Simulation summary

[DFT-PBEsol] GeTi3O8 (C2): ΔEf = -2.67 eV/atom
[DFT-PBE] GeBiSbTe4 (I-4m2): ΔEf = -0.03 eV/atom
[DFT-r2SCAN] Ti2CN (P-6m2): ΔEf = -1.36 eV/atom
[PW91] FePtPdNi (Pmmm): ΔEf = -0.14 eV/atom
[PET-OMat-S+D3(BJ) (machine-learned potential)] Cd4PTe2Br (Pmm2): ΔEf = -0.34 eV/atom
[MACE-MPA-0 (machine-learned potential)] GdAg3Si2 (P6/mmm): ΔEf = -0.08 eV/atom
[DFT-PBEsol] PtPdGeSi (Pm): ΔEf = -0.59 eV/atom
[PET-MAD-S 1.6 (machine-learned potential)] Cu2GePBi (P4mm): ΔEf = 0.18 eV/atom